First-principles data

Within r2SCAN+rVV10 shifted to the HSE06 gap, C8H10BrN3O2 (space group Cc) is found to have a long-wavelength refractive index of 1.79, an ion-clamped dielectric constant of 3.22, an index of refraction n for 589 nm light of 1.85, a long-wavelength birefringence of 0.242, a 589 nm birefringence of 0.260 and a V-number of 17.